First-principles data

formula & space group & case & functional & remark & result \\
\hline
added Ru atom in organosilicate glass (SiCOH), methyl-to-silicon ratio 2:3 & - & averaged over cells with only the lowest-energy site of each counted & PBEsol on r2SCAN geometries & not checked against measurements; the glass is a bond-switching model & (2+/1+) level relative to the valence band maximum 0.95 eV; (1+/0) level relative to the valence band maximum 1.01 eV; (0/1-) level relative to the valence band maximum 4.62 eV \\
Li-Hf co-doped wurtzite AlN with 12.5% Li and 25% Hf on the cation sites & - & fully relaxed, single Al30Hf12Li6N48 SQS & r2SCAN & - & √(C_33^D/ρ) 6.50 km s⁻¹ \\
clean W(110) & - & O atom (in C5MoO5; bonded to C; one of 3 alike) of the adsorbed product of the step Mo(CO)6 → Mo(CO)5* + CO*, θ = 0.88 nm⁻² & r2SCAN on r2SCAN+rVV10 geometries & the product may have lower forms & Bader charge on O in the ground state -1.13 e; max–min spread in initial-state O 1s chemical shifts among like atoms 0.31 eV \\
oxygen-deficient Y-doped rutile TiO2 (2 Ti-site Y and 1 O vacancy in 8 f.u.) & - & (110) film with in-plane lattice fixed to IrO2, most favorable arrangement found, space group Cm, No. 8 & HSE06 on r2SCAN+rVV10 geometries & not checked against measurements; the rutile cell is partly reconstructed; for one orientation of the dopants & theoretical bandgap energy 4.3 eV \\
tetragonal (P42/nmc) Hf0.5Zr0.5O2 with Yb on 6.25% of the cation sites and compensating vacancies on 1.56% of the O sites & - & stress-free, one quasi-random Hf15Zr15Yb2O63 cell & LDA & the same calculation in r2SCAN+rVV10 missed its lab check & mean static dielectric constant at fixed strain 38.7; smallest principal component of the clamped static dielectric tensor 22.3; intermediate principal static dielectric constant at constant strain 44.6; ε_max^S (static, largest principal value) 49.1 \\
La-doped tetragonal (P42/nmc) Hf0.5Zr0.5O2 with La on 6.25% of cation sites and compensating vacancies on 1.56% of O sites & - & lattice-matched to the polar phase's (111) plane under +2% biaxial strain, own minimum-energy orientation, cation disorder from a single Hf15Zr15La2O63 SQS & r2SCAN+rVV10 & the tetragonal cell is distorted, and is tetragonal only on average & effective coordination number of lanthanum 7.1; d_mean(La), bond length 2.419 Å; effective coordination number of hafnium 6.4; d_mean(Hf), bond length 2.129 Å; effective coordination number of zirconium 6.4; d_mean(Zr), bond length 2.141 Å \\
HfO2 & Pca21 & N on O's site, on the 4a site with 3 Hf + 1 O neighbours at a mean 2.21 Å & DD-RSH-CAM & a further charge may be stable; the carriers may be the host's own; a charge may not be stable; this method missed its lab check & highest stable charge state 5 e \\
one Ru atom on free-standing monolayer 1H-MoTe2 with O in place of one Te of the upper face & - & - & RPBE on r2SCAN+rVV10 geometries & not checked against measurements; assumes that the spin changes freely & barrier to cross the sheet from its most stable binding site 1.50 eV \\
isolated neutral Mn–Mn atom pair & - & lowest state identified, atoms colliding head-on, vs. initial relative kinetic energy & scalar-relativistic MP2 & not checked against measurements & closest-approach distance at 100 eV 0.879 Å; closest-approach distance at 300 eV 0.691 Å; closest-approach distance at 1000 eV 0.510 Å; closest-approach distance at 3000 eV 0.3502 Å \\
fluorinated bixbyite In2O3(111), with 3.4 F per nm² & - & reaction In* + 3 F* + 3 H2(g) → In vacancy + InH3(g) + 3 HF(g) at a top In atom (originally bonded to 3 O and 3 F), 1.78 nm² cell & r2SCAN+rVV10 & this method missed its lab check on which materials etch & ΔE_overall per atom removed 7.97 eV \\
polar Pca2₁ Hf0.5Zr0.5O2 containing Y on 6.25% of cation sites together with compensating O-site vacancies on 1.56% of O sites & - & (111) layer biaxially strained by 0%, one Hf15Zr15Y2O63 quasirandom cell, no configurational averaging & r2SCAN+rVV10 & not checked against measurements & a lattice parameter 5.256 Å; lattice constant b 5.057 Å; unit-cell dimension along the c axis 5.097 Å \\
Si adatom on Ru/Si-terminated Pnma Ru2Si(010) & - & unreconstructed surface & PBEsol + transition-state theory with r2SCAN vibrations & the same calculation in r2SCAN missed its lab check on pure metals' adatoms; this ideal face wouldn't be stable in equilibrium & log₁₀(D_∥ / cm² s⁻¹) of the defect at 300 °C, parallel to [100] -7.5 \\
gaseous MoCl(NCMe)2 & - & name: bis(acetonitrile)chloromolybdenum & ωB97M-V//ωB97X-D3(BJ) & spin-contaminated & proportion of C 2p character in the extra electron's orbital at the rearranged anion geometry 44 %; proportion of Mo 4d character in the extra electron's orbital at the rearranged anion geometry 24 %; proportion of N 2p character in the extra electron's orbital at the rearranged anion geometry 21 %; proportion of H 1s character in the extra electron's orbital at the rearranged anion geometry 6 %; square root of the mean-square radius of the rearranged anion's excess-electron orbital 1.9 Å \\
reaction TiF* + H* → Ti* + HF* on Al-terminated γ-TiAl(110) & - & - & rev-vdW-DF2 & the saddle is only one stage's, and another may be higher; DFT didn't follow the whole path & Ti-F bond length in the transition state (breaking bond) 4.33 Å; length of the forming F-H bond in the transition state 0.97 Å; magnitude of the imaginary vibrational wavenumber at the saddle point, slab kept rigid 35 cm-1; net charge on the adsorbate at the saddle point (Bader partitioning) 0.35 e; change in forward activation energy on including zero-point energy 0.04 eV \\
extra Ru atom in fluorosilicate glass (SiOF) with 7% F & - & total charge 0, sample mean over the set of cells & r2SCAN & the glass is a bond-switching model & Q_Bader(Ru) at the initial minimum of the migration path 0.21 e; initial-state total magnetic moment for migration 2 Bohr magnetons; nearest-neighbour distance of Ru in the initial state of migration 1.93 Å; strain energy of the amorphous host at the initial state of the hop 5.91 eV \\
Re-for-Mo substitution in a freestanding 2H-phase MoSe2 monolayer & - & - & HSE06 & such sites, shapes and spins missed their lab check & total spin moment, charge state -1 0.0 Bohr magnetons; shortest Re–Se bond length, charge state -1 2.44 Å; Bader charge of the Re atom in charge state -1 0.66 e \\
a-InGaZnO (In:Ga:Zn = 1:3:2) & - & O atom (bonded to 2 Ga and 1 Zn; 3.89 Å from the defect) at an O vacancy (charge 0; the missing O was bonded to 3 Ga; nearest metals Ga at 1.4 Å, Ga at 1.7 Å, Ga at 2.1 Å, Ga at 3.5 Å and Ga at 3.5 Å) & r2SCAN & not checked against measurements; a learned potential made the glass; with the core hole its sign may differ & initial-state contribution to the O 1s binding energy shift from the average over O atoms in the defect-free film -0.11 eV; initial-state O 1s core-level shift (CLS) from the same atom's binding energy in the pristine structure 0.04 eV \\
CH3CH2CH adsorbed on Al/Sc-terminated Al3Sc(111) & - & - & rev-vdW-DF2 & - & q_ads (Bader) -1.36 e; work function shift on adsorption at 1 adsorbate per 1.16 nm² -0.39 eV; highest harmonic wavenumber of the adsorbate 3007 cm-1 \\
clean TiN(100) with adsorbed HfCl4 & - & molecularly adsorbed at 0.86 per nm² & r2SCAN+rVV10 & - & minimum Cl-Ti distance between adsorbate Cl and surface Ti 2.61 Å; minimum Hf-N distance between adsorbate Hf and surface N 2.02 Å; largest change in Hf-Cl bond length on adsorption 0.150 Å \\
Si3N4 on polar GaN surfaces & - & Si atom (bonded to 3 N at 1.75 to 1.77 Å and 1 Si at 2.42 Å; 1.8 Å from the defect's centre; 2.2 Å into the amorphous Si3N4 from the interface at the Ga face (0001) of GaN) at an N vacancy (charge -1; 1.5 Å into the amorphous Si3N4 from the interface at the Ga face (0001) of GaN) in a stack & r2SCAN ΔSCF on HSE06 geometries & atoms' shifts narrowly missed their lab check; one small model of the interface; a bond of the stack has broken; the frozen core made Si's shifts 12% too large in test molecules & silicon 2p binding energy minus its average over the interior of the amorphous Si3N4 lacking the defect -1.25 eV \\
clean Rh(111) & - & surface Rh atom (bonded to 9 Rh, and to Nb of the adsorbate; 0.1 Å above the adsorbate-free surface's top heavy atom) beside reacted NbCl5 (split into Cl4Nb (on Rh) and Cl (on Rh)), θ = 1.01 nm⁻² & RPBE ΔSCF on r2SCAN+rVV10 geometries & its lab check passed, but had no case like this; other products may be lower & Rh 3d5/2 binding energy (referenced to the Fermi level, calibrated to one measured line) 307.30 eV; Rh 3d5/2 BE shift from the substrate signal 0.08 eV \\
amorphous In-Zn-O with In:Zn = 1:3 & - & Zn atom (with a share of the trapped electrons; neighbours O at 1.98, 2.06 and 2.07 Å; nearest metal Zn at 2.61 Å; 1.7 Å from the defect) at an O vacancy (charge 0; the missing O was bonded to 1 In and 3 Zn; nearest metals Zn at 1.7 Å, Zn at 1.8 Å, In at 2.0 Å, Zn at 2.4 Å and In at 3.3 Å) & r2SCAN & not checked against measurements; a learned potential made the glass; with the core hole its sign may differ & initial-state contribution to the Zn 1s binding energy shift from the average over Zn atoms in the defect-free film 0.89 eV; initial-state Zn 1s core-level shift (CLS) from the same atom's binding energy in the pristine structure 0.81 eV \\
amorphous AlN with one added Mo atom & - & averaged over cells with only the lowest-energy site of each counted & DD-PBE0 on r2SCAN geometries & not checked against measurements; a learned potential made the glass & (4+/3+) level relative to the valence band maximum 1.01 eV; (3+/2+) level relative to the valence band maximum 1.59 eV; (2+/1+) level relative to the valence band maximum 1.88 eV; (1+/0) level relative to the valence band maximum 2.44 eV \\
amorphous Ga2O3 & - & Ga atom (neighbours O at 1.87, 1.90, 1.91 and 1.94 Å; nearest metal Ga at 2.69 Å; 1.67 Å from the defect) at an O vacancy (charge +1; the missing O was bonded to 2 Ga; nearest metals Ga at 1.7 Å, Ga at 1.9 Å, Ga at 3.0 Å, Ga at 3.5 Å and Ga at 3.6 Å) & HSE06 on r2SCAN geometries & a learned potential made the glass; this form is never the stable one in HSE06 & s-projected atomic spin population (PAW sphere) 0.007 electrons; spin-up minus spin-down p occupancy of the atom's PAW sphere 0.019 electrons; d component of the site-projected spin magnetisation (PAW sphere) 0.010 electrons \\